Computed values

Compound, Symmetry, System, Functional, Result
orthorhombic Sc2AlN3 (100) surface, No. 36, 5.3 Å slab, DFT-PBEsol, mean NN distance 1.966 Å; height difference between the highest and lowest nuclei in the film 3.390 Å; min. internuclear distance 1.920 Å
Ti8C5, R-3m, "neutral Ti vacancy (3-fold site), 26-atom cell, Ti-rich", DFT-r2SCAN, ΔE_f 4.61 eV